First-principles data

rev-vdW-DF2 gives PF3 adsorbed on Ru(0001) with an O precoverage of 7.5 nm⁻² (1.59 nm² cell) a shortest bond from adsorbate P to surface Ru of 2.26 Å and a F-P bond length within the adsorbate of 1.57 Å.